First-principles data

Q: What does PBEsol give for Cu on the Mg site in tetragonal Mg$_{2}$YPt$_{9}$ (#123) (1 out of 4)?
A: The substitution energy E$_{sub}$ is 2.11 eV.

Q: What does MS0 give for Sn substituting for Ga (4-fold site) in La2Au4AgGa3 (C222) (1 in 9) (remark: doubtful: it includes the strain energy of another functional's geometry)?
A: The substitution energy E$_{sub}$ is -0.31 eV.

Task: estimate the HSE06 result for Sn substituting for Nb (site 1 of 4) in Nb6WIr (Amm2) (1 in 24).
Answer: substitution energy E$_{sub}$ 0.43 eV

Task: estimate the HSE06 result for Cd on the Zn site in tetragonal ZnSb$_{2}$ (#96) (1 out of 8) (remark: doubtful: it includes the strain energy of another functional's geometry).
Answer: substitution energy E$_{sub}$ 0.12 eV

Q: What does MACE-MPA-0 (machine-learned potential) give for Ta on the Ti site (3-fold site) in rhombohedral Ti$_{8}$C$_{5}$ (#166) (1 out of 16)?
A: The substitution energy E$_{sub}$ is 0.31 eV.

Task: estimate the LDA result for Hg on the Cu site (site 1 of 2) in triclinic Cu$_{2}$InAlS$_{3}$Se (#1) (1 out of 8) (remark: doubtful: it includes the strain energy of another functional's geometry).
Answer: substitution energy E$_{sub}$ 1.69 eV

Task: estimate the OFR2 result for Ti on the As site in cubic Fr$_{2}$NaAsBr$_{6}$ (#225) (1 out of 4) (remark: doubtful: the run may have ended in a false, metastable or unconverged electronic or spin state).
Answer: substitution energy E$_{sub}$ -3.42 eV

Task: estimate the PET-OMAD-S (machine-learned potential) result for B on the C site in hexagonal Nb$_{2}$CN (#194) (1 out of 8).
Answer: substitution energy E$_{sub}$ 0.21 eV

Q: What does OFR2 give for Mg on the Ti site in tetragonal TiWRu$_{3}$Co$_{3}$ (#115) (1 out of 4) (remark: doubtful: it includes the strain energy of another functional's geometry)?
A: The substitution energy E$_{sub}$ is 2.13 eV.

Task: estimate the SOGGA11 result for W substituting for Pt in PtSe2 (R-3m) (1 in 8) (remark: doubtful: it includes the strain energy of another functional's geometry).
Answer: substitution energy E$_{sub}$ 0.89 eV

Task: estimate the PBEsol result for Bi substituting for Ti in L12 TiAl3 (Pm-3m) (1 in 8).
Answer: substitution energy E$_{sub}$ 4.10 eV

Task: estimate the MACE-MPA-0 (machine-learned potential) result for Pb on the Al site (site 2 of 3) in triclinic InAl$_{3}$B$_{2}$As$_{6}$ (#1) (1 out of 6).
Answer: substitution energy E$_{sub}$ 1.68 eV